{"formula": "FrCsAt2", "sg": "#123", "xc": "PBEsol", "cell volume per atom [Å³/atom]": 50.1}
{"formula": "Ga2Sb2TeS3Se2", "sg": "P1", "case": "on the lattice of Ga2Al2TeS3Se2", "xc": "GW (G₀W₀@r²SCAN)", "theoretical VBM–CBM gap [eV]": 0.77}
{"formula": "lithium oxide LiO", "sg": "#136", "case": "at p = 3 GPa", "xc": "PBEsol", "remark": "doubtful: two programs disagree under PBEsol", "lowest ω_opt(Γ) (< 0 if imaginary) [cm-1]": 84.14}
{"formula": "lithium magnesium thallium oxide LiMgTlO3", "sg": "#44", "xc": "MVS", "direction-averaged hole mass mh (harmonic mean) [m0]": 1.840}
{"formula": "HgGaAlTe4", "sg": "I-4", "xc": "r2SCAN", "E_f [eV atom⁻¹]": -0.43}
{"formula": "Ti-Ir-Rh-In compound TiIrRhIn", "sg": "#119", "xc": "PBEsol+DMFT", "theoretical VBM–CBM gap [eV]": 0.00}
{"formula": "magnesium potassium indium sulfide Mg2KInS4", "sg": "#121", "xc": "r2SCAN", "static dielectric constant ε0": 7.4}
{"formula": "Ti2NiAg", "sg": "Fm-3m", "xc": "LDA", "theoretical VBM–CBM gap [eV]": 0.00}
{"formula": "calcium platinum hydride Ca2PtH4", "sg": "#139", "xc": "PET-OMat-S (machine-learned potential)", "C44 [GPa]": 25.81, "polycrystalline Poisson's ratio ν (Hill average)": 0.240, "longitudinal acoustic velocity (polycrystalline average) [km/s]": 4.212, "transverse sound velocity vt of the polycrystalline aggregate [km/s]": 2.464, "θD from elastic constants [K]": 351.4}
{"formula": "indium gallium aluminum antimonide InGa2AlSb4", "sg": "#38", "xc": "MACE-MPA-0 (machine-learned potential)", "cell volume per atom [Å³/atom]": 31.3}
{"formula": "magnesium aluminum nitride Mg6Al2N", "sg": "#225", "case": "keeping the Mg6In2N lattice", "xc": "r2SCAN", "average DOS within approximately ±0.2 eV of the Fermi level [states/eV per atom]": 0.430}
{"formula": "Li-Sc-Bi compound Li3ScBi2", "sg": "#164", "xc": "r2SCAN", "lowest ω_opt(Γ) (< 0 if imaginary) [cm-1]": 71.16}